compound; system; theory; remark; boron vibrational wavenumber in the fixed host (lowest of three modes) [cm⁻¹]; B vibrational frequency (host atoms fixed, middle of three modes) [cm⁻¹]; highest of the three B vibrational frequencies with host atoms fixed [cm⁻¹]
an extra B atom in amorphous Ti37Al27C36; in one cell, at the highest saddle of the easiest endless path, with nearby atoms Al 2.01, Al 2.03, Al 2.20, Al 2.29, Ti 2.29 Å away; r2SCAN; "a learned potential made the glass; no mode is imaginary here, as the unstable one also moves the host"; 183; 475; 777